First-principles data

PET-MAD-S 1.6 (machine-learned potential) run on CdH6Si in R-3 finished: Voigt–Reuss–Hill shear modulus = 21.42 GPa, E_Hill = 47.94 GPa, elastic stiffness coefficient c11 = 43.64 GPa, elastic stiffness coefficient c12 = -6.76 GPa, elastic stiffness coefficient c13 = 18.48 GPa, elastic stiffness coefficient c33 = 63.97 GPa
PET-OMat-S (machine-learned potential) run on Ga3Mn2Ru in P4/mmm (remark: doubtful: it relaxed to a cell whose proportions differ from the given one's by over 8%) finished: Voigt–Reuss–Hill shear modulus = 25.92 GPa, E_Hill = 72.29 GPa, elastic stiffness coefficient c11 = 122.5 GPa, elastic stiffness coefficient c12 = 118.5 GPa, elastic stiffness coefficient c13 = 93.10 GPa, elastic stiffness coefficient c33 = 174.7 GPa
PET-OMat-S (machine-learned potential) run on AgCu2Ni2 in I4mm finished: Voigt–Reuss–Hill shear modulus = 49.71 GPa, E_Hill = 133.8 GPa, elastic stiffness coefficient c11 = 219.4 GPa, elastic stiffness coefficient c12 = 86.64 GPa, elastic stiffness coefficient c13 = 130.8 GPa, elastic stiffness coefficient c33 = 162.0 GPa
r2SCAN+rVV10 run on C4H8N2S2 in C2/c finished: Voigt–Reuss–Hill shear modulus = 8.40 GPa, E_Hill = 21.25 GPa, Poisson's ratio (Voigt–Reuss–Hill average) = 0.264
MACE-MPA-0 (machine-learned potential) run on O5Sc2Sr2 in C2/m finished: Voigt–Reuss–Hill shear modulus = 45.96 GPa, E_Hill = 116.7 GPa, Poisson's ratio (Voigt–Reuss–Hill average) = 0.270, isotropic aggregate VP = 5.907 km/s, polycrystalline transverse sound velocity = 3.316 km/s, θD^el = 443.1 K
EAM (force field) run on Fe3Pt4Cu in P4/mmm finished: Voigt–Reuss–Hill shear modulus = 56.27 GPa, E_Hill = 154.9 GPa, elastic stiffness coefficient c11 = 308.8 GPa, elastic stiffness coefficient c12 = 139.3 GPa, elastic stiffness coefficient c13 = 189.8 GPa, elastic stiffness coefficient c33 = 228.8 GPa
PET-OMat-S (machine-learned potential) run on Al5PRu6 in Immm finished: Voigt–Reuss–Hill shear modulus = 109.8 GPa, E_Hill = 280.4 GPa, Poisson's ratio (Voigt–Reuss–Hill average) = 0.277, isotropic aggregate VP = 6.645 km/s, polycrystalline transverse sound velocity = 3.691 km/s, θD^el = 517.1 K
PET-OMat-S (machine-learned potential) run on C2Cr3Hf2Ti in P3m1 finished: Voigt–Reuss–Hill shear modulus = 17.14 GPa, E_Hill = 49.52 GPa, elastic stiffness coefficient c11 = 205.2 GPa, elastic stiffness coefficient c12 = 170.8 GPa, elastic stiffness coefficient c13 = 86.34 GPa, elastic stiffness coefficient c33 = 240.6 GPa
PET-OMat-S (machine-learned potential) run on Fe4MnNiPd4 in P4mm finished: Voigt–Reuss–Hill shear modulus = 71.77 GPa, E_Hill = 184.8 GPa, elastic stiffness coefficient c11 = 258.9 GPa, elastic stiffness coefficient c12 = 44.54 GPa, elastic stiffness coefficient c13 = 120.1 GPa, elastic stiffness coefficient c33 = 223.0 GPa
PET-OMat-S (machine-learned potential) run on Cu2KNaS2 in Pmma, ordered Cm structure with 57% unlike-atom pairs finished: Voigt–Reuss–Hill shear modulus = 23.93 GPa, E_Hill = 61.17 GPa, highest Γ-point phonon frequency of the simulation cell = 323.0 1/cm, ΔE vs. Imm2 order = -0.253 meV per atom, Poisson's ratio (Voigt–Reuss–Hill average) = 0.278, isotropic aggregate VP = 4.746 km/s
PET-OMat-S (machine-learned potential) run on La3Mg3Pt2Zn in P-62m finished: Voigt–Reuss–Hill shear modulus = 23.27 GPa, E_Hill = 61.44 GPa, elastic stiffness coefficient c11 = 81.22 GPa, elastic stiffness coefficient c12 = 35.55 GPa, elastic stiffness coefficient c13 = 49.29 GPa, elastic stiffness coefficient c33 = 86.14 GPa
MACE-MPA-0 (machine-learned potential) run on Al2CuNi3 in P3m1 finished: Voigt–Reuss–Hill shear modulus = 56.15 GPa, E_Hill = 148.9 GPa, elastic stiffness coefficient c11 = 219.2 GPa, elastic stiffness coefficient c12 = 98.64 GPa, elastic stiffness coefficient c13 = 90.45 GPa, elastic stiffness coefficient c33 = 293.4 GPa
SevenNet-0 (machine-learned potential) run on K2NaP in P63/mmc finished: Voigt–Reuss–Hill shear modulus = 8.19 GPa, E_Hill = 21.46 GPa, elastic stiffness coefficient c11 = 28.80 GPa, elastic stiffness coefficient c12 = 14.41 GPa, elastic stiffness coefficient c13 = 14.09 GPa, elastic stiffness coefficient c33 = 26.16 GPa
EAM (force field) run on AgCo2Cu2 in I4mm finished: Voigt–Reuss–Hill shear modulus = 40.19 GPa, E_Hill = 109.3 GPa, elastic stiffness coefficient c11 = 189.2 GPa, elastic stiffness coefficient c12 = 73.56 GPa, elastic stiffness coefficient c13 = 120.3 GPa, elastic stiffness coefficient c33 = 163.1 GPa
SevenNet-l3i5 (machine-learned potential) run on CaHPZn in P63mc finished: Voigt–Reuss–Hill shear modulus = 35.58 GPa, E_Hill = 89.75 GPa, elastic stiffness coefficient c11 = 119.2 GPa, elastic stiffness coefficient c12 = 42.41 GPa, elastic stiffness coefficient c13 = 37.79 GPa, elastic stiffness coefficient c33 = 94.01 GPa
PET-MAD-S 1.6 (machine-learned potential) run on AlIn7P8 in Amm2 finished: Voigt–Reuss–Hill shear modulus = 31.73 GPa, E_Hill = 82.03 GPa, Poisson's ratio (Voigt–Reuss–Hill average) = 0.293, Vickers hardness HV from an empirical formula = 4.791 GPa, isotropic aggregate VP = 4.917 km/s, polycrystalline transverse sound velocity = 2.662 km/s
MACE-MPA-0 (machine-learned potential) run on GeLaN2O2Sc in P3m1 (remark: doubtful: the cell is unstable against strain in DFT) finished: Voigt–Reuss–Hill shear modulus = 25.27 GPa, E_Hill = 70.83 GPa, elastic stiffness coefficient c11 = 162.5 GPa, elastic stiffness coefficient c12 = 90.02 GPa, elastic stiffness coefficient c13 = 82.34 GPa, elastic stiffness coefficient c33 = 264.6 GPa
PET-OMAD-S (machine-learned potential) run on MgNa2S3SeZr in C2/m, ordered C2/m structure with 50% unlike-atom pairs finished: Voigt–Reuss–Hill shear modulus = 29.72 GPa, E_Hill = 74.24 GPa, highest Γ-point phonon frequency of the simulation cell = 312.8 1/cm, ΔE vs. Pm order = -5.805 meV per atom, Poisson's ratio (Voigt–Reuss–Hill average) = 0.249, isotropic aggregate VP = 5.110 km/s
PET-OMAD-S+D3(BJ) (machine-learned potential) run on Al2BrI in C2/m finished: Voigt–Reuss–Hill shear modulus = 8.52 GPa, E_Hill = 21.99 GPa, Poisson's ratio (Voigt–Reuss–Hill average) = 0.290
r2SCAN run on Hg2SSeTl4 in P2/m finished: Voigt–Reuss–Hill shear modulus = 5.89 GPa, E_Hill = 15.49 GPa, Poisson's ratio (Voigt–Reuss–Hill average) = 0.316, isotropic aggregate VP = 1.594 km/s, polycrystalline transverse sound velocity = 0.828 km/s, θD^el = 86.76 K
MACE-MPA-0 (machine-learned potential) run on O6SbSc2Ti in R3 finished: Voigt–Reuss–Hill shear modulus = 45.58 GPa, E_Hill = 123.5 GPa, elastic stiffness coefficient c11 = 221.2 GPa, elastic stiffness coefficient c12 = 139.3 GPa, elastic stiffness coefficient c13 = 99.87 GPa, elastic stiffness coefficient c33 = 178.7 GPa
PET-OMAD-S (machine-learned potential) run on InAl7P2As6 in Pm finished: Voigt–Reuss–Hill shear modulus = 35.22 GPa, E_Hill = 90.29 GPa, Poisson's ratio (Voigt–Reuss–Hill average) = 0.282, Vickers hardness HV from an empirical formula = 5.319 GPa, isotropic aggregate VP = 5.594 km/s, polycrystalline transverse sound velocity = 3.084 km/s
PBEsol run on Cd4SeTe3 in P3m1, lattice parameters set to Cd4STe3 values finished: Voigt–Reuss–Hill shear modulus = 13.11 GPa, E_Hill = 36.13 GPa, elastic stiffness coefficient c11 = 67.69 GPa, elastic stiffness coefficient c12 = 42.38 GPa, elastic stiffness coefficient c13 = 36.40 GPa
r2SCAN run on In4AlAs4Sb in Imm2 finished: Voigt–Reuss–Hill shear modulus = 29.46 GPa, E_Hill = 75.47 GPa, Poisson's ratio (Voigt–Reuss–Hill average) = 0.281, Vickers hardness HV from an empirical formula = 4.448 GPa, isotropic aggregate VP = 4.276 km/s